[r2SCAN+rVV10] Be2SnF6 [Cmmm, no. 65]: net magnetic moment μ = 0.00 Bohr magnetons per atom
[r2SCAN+rVV10] ordered K0.5Li0.5O [P6_3/mmc, no. 194]: net magnetic moment μ = 0.00 Bohr magnetons per atom
[HSE06+D3] KC2N3 [C2/c, no. 15]: net magnetic moment μ = 0.00 Bohr magnetons per atom
[r2SCAN meta-GGA] ordered Na0.5Li0.5Cl [P4/mmm, no. 123]: net magnetic moment μ = 0.00 Bohr magnetons per atom
[r2SCAN+D4] Al2ZrTe4Br2 [P-3m1]: net magnetic moment μ = 0.00 Bohr magnetons per atom
[r2SCAN meta-GGA] Lu2Os [I4/mmm, no. 139]: net magnetic moment μ = 0.00 Bohr magnetons per atom
[DFT (PBEsol)] Ru2P [Fm-3m]: net magnetic moment μ = 0.00 Bohr magnetons per atom
[r2SCAN meta-GGA] CuAs3 [Im-3m, no. 229]: net magnetic moment μ = 0.00 Bohr magnetons per atom